First-principles data

RPBE ΔSCF on r²SCAN+rVV10 geometries gives a surface Ta atom (bonded to 10 Ta, and to 2 Cl and Mo of the adsorbate; 0.2 Å above the adsorbate-free surface's top heavy atom; one of 2 alike) beside reacted MoCl5 (split into Mo (on Ta) and 5 × Cl (on Ta)) on bare Ta(110) (coverage 0.81 per nm²) (remark: its lab check passed, but had no case like this; other products may be lower) a BE(Ta 4f7/2) relative to the Fermi edge with single-line experimental calibration of 22.36 eV and an EB(Ta 4f7/2) − EB(substrate Ta 4f7/2) of 0.80 eV. PBEsol ΔSCF on r²SCAN+rVV10 geometries gives a Ta atom (bonded to 5 N, and to N of the surface) of intact adsorbed Ta(NMe2)5 on bare cubic TaN(100), distorted (coverage 0.65 per nm²) (remark: its lab check passed, but had no case like this; the thin slab distorts; the surface is metastable, as it has a lower form; partly dissociated, with a bond stretched by over 18%; the slab is probably too thin, so it may be 0.4 eV off; its calibration, in a metal, may not carry over; less sure for a transition metal in a compound) a BE(Ta 4f7/2) relative to the Fermi edge with single-line experimental calibration of 24.16 eV.